| Crystal | Case | Method | Remark | Equilibrium defect charge for any Fermi-level position in the band gap of 4H-SiC [e] |
|---|---|---|---|---|
| V_O near the SiO2/polar-face 4H-SiC interface (model 3) | 0.8 Å into the amorphous SiO2 from interface 1, the Si face, (0001), of 4H-SiC against SiO2, at a site bonded to 2 Si | r2SCAN | one site in one model; shallow levels aren't counted | 0.00 |